Simulation summary

According to r2SCAN+U+rVV10, K2CuF4 (No. 64) has an energy of formation of -2.59 eV/atom.

According to DFT (r2SCAN), MgZnGeS4 (No. 82) has an energy of formation of -0.90 eV/atom.

At the r2SCAN+rVV10 level, Sn3Te4 (No. 166) shows an energy of formation of -0.25 eV/atom.

At the DFT (r2SCAN) level, Ti3Ga2C2 (No. 166) shows an energy of formation of -0.73 eV/atom.